| formula | space group | system | functional | remark | scalar surface stress ½ Tr f (positive if tensile) [N/m] |
|---|---|---|---|---|---|
| (0001)-oriented ZnSrSi surface | P6_3/mmc | terminated by half a layer of Sr, with ZnSi beneath | r2SCAN | - | -0.2 |
| (011)-oriented Ni2BaSi surface | Pmmn | Ba-terminated, with Ni beneath | r2SCAN | - | 1.5 |
| (20-1)-oriented AuNd2P2O surface | C2/m | Nd-terminated, with P beneath | r2SCAN | - | 2.1 |
| (10-10)-oriented AgCaP surface | P-62m | terminated by half a layer of AgCaP, with Ag beneath | r2SCAN | - | 0.1 |
| (100)-oriented CoNa3O3 surface | P-1 | Na-terminated, with Co beneath | r2SCAN+U | - | 0.1 |
| Ca3Ir3Zn | Cmcm | (010) surface, ending in 2 Ca over Ir | r2SCAN | - | 1.1 |
| (103)-oriented Bi2Mn2Ba surface | I4/mmm | Mn-terminated, with Bi beneath | r2SCAN+rVV10 | - | 0.5 |
| (001)-oriented Zr6C2O3N surface | C2/m | terminated by half a layer of O, with 3 Zr beneath | r2SCAN | - | 0.3 |
| (10-11)-oriented CuTi5Sb3 surface | P6_3/mcm | terminated by half a layer of Ti2Cu, with Sb beneath | r2SCAN | - | 1.6 |
| Zr5Al3 | P63/mcm | (10-11) surface, ending in Zr over Al | r2SCAN | - | 1.3 |
| (110)-oriented Sc4AsSe4 surface | I4/m | terminated by half a layer of As, with Sc beneath | r2SCAN | - | 0.6 |
| CaNiAl6 | P4/mmm | (102) surface, ending in Al over 2 Al | r2SCAN | - | 0.5 |
| Sr2CaReO6 | P21/c | (10-1) surface, ending in O over O and O | r2SCAN | - | -0.7 |
| EuRu2Ge2 | I4/mmm | (101) surface, ending in half a plane of Eu over Ru | r2SCAN | - | 0.9 |
| (101)-oriented AlFe5Ti4 surface | P4/mmm | TiFe-terminated, with TiFe and FeAl beneath | r2SCAN | - | 1.8 |
| (001)-oriented CuAu-ordered GaInP2 surface | P-4m2 | terminated by half a layer of Ga, with P beneath | r2SCAN | - | -0.4 |
| (331)-oriented C15 Ir2Zr surface | - | terminated by half a layer of Ir, with Zr beneath | r2SCAN | - | 2.0 |
| Ba2TmCu3O6 | P4/mmm | (103) surface, ending in O over O and O | r2SCAN | 4f levels left out | 0.8 |
| Mg2FeIr5B2 | P4/mbm | (110) surface, ending in half a plane of Fe over MgIr2 | r2SCAN | - | 2.4 |
| (110)-oriented rock-salt TbSb surface | - | TbSb-terminated, with TbSb beneath | r2SCAN+rVV10 | - | 1.2 |
| (010)-oriented InSr surface | Fdd2 | Sr-terminated, with Sr and 2 In beneath | r2SCAN | - | 0.6 |
| (100)-oriented InCo2Pr surface | Pmma | terminated by half a layer of Co, with PrCoIn beneath | r2SCAN | - | 1.8 |
| (10-1)-oriented Nb2S3 surface | P2_1/m | S-terminated, with S and S beneath | r2SCAN | - | 0.5 |
| (100)-oriented GaPd2Dy surface | Pnma | Dy-terminated, with Ga beneath | r2SCAN | - | 1.5 |